First-principles data

Within r2SCAN+rVV10, Hg2NpO4 in C2/c is found to have an E_exf (no vdW term) of 13.6 meV/Å^2.